Calculated properties

| Crystal | Case | Functional | Remark | Result |
|---|---|---|---|---|
| a free-standing (001) film of 8 cation layers cut from tetragonal (P42/nmc) HfO2 | indexed on a 3.6 × 3.6 × 5.2 Å cell, with 2 × (O replaced by 2 F) on each face per 25 Å² cell | r2SCAN+rVV10 | not checked against measurements; the film left that phase as it relaxed, and what it became depends on the search | effective coordination number in cation layer 1 (counted from the surface, mean of both faces) 7.7; effective coordination number in cation layer 2 (counted from the surface, mean of both faces) 6.75; effective coordination number in cation layer 3 (counted from the surface, mean of both faces) 7.3; effective coordination number in cation layer 4 (counted from the surface, mean of both faces) 7.1 |
| (21-31) twin boundary in hcp Ru with W solute | most stable site, one solute atom per 0.93 nm² | r²SCAN | - | shortest W-Ru distance from the solute 2.48 Å; Bader charge of the W solute 0.92 e; Voronoi volume of the W solute 15.9 Å³ |
| dried non-crystalline SiO$_2$ with strained, surface-exposed Si and free OH at an areal density of 1.4 nm⁻² | surface Si atom (bonded to 4 O, and to O of the adsorbate; 1.0 Å below the adsorbate-free surface's top heavy atom; one of 2 alike) beside intact adsorbed Si(nPr)(OMe)3, coverage 0.69 per nm² | HSE06 ΔSCF on r2SCAN+rVV10 geometries | its lab check passed, but had no case like this; one small patch, and a learned potential made the glass; the surface is metastable, as it has a lower form | core-level Si 2p3/2 binding energy (from the vacuum level of the adsorbate-free surface, calibrated to one measured line) 109.48 eV; core-level Si 2p3/2 binding-energy shift (relative to the substrate's own line) 0.63 eV |
| a Si dangling bond (backed by two Ge and one O) with Sb in place of the Si near the interface of HfO2/SiO2 on Si0.75Ge0.25(001) strained to Si | 0.4 Å into the Si0.75Ge0.25 from interface 4, the lower (001) face of Si0.75Ge0.25 against SiO2 | HISS | one site in one model; not checked against measurements | passivation reaction energy (negative if exothermic) exchanging atoms with rhombohedral Sb and Si (Fermi level at mid-gap of Si0.75Ge0.25) -0.02 eV |